Computed values

Compound; Space group; System; Theory; Volume [Å³ per atom]
LuCuO3; Pbcm, #57; -; MACE-MPA-0 (machine-learned potential); 11.9
chalcopyrite CuGaTe2; -; -0.5% uniaxial strain along [110]; r2SCAN meta-GGA; 27.3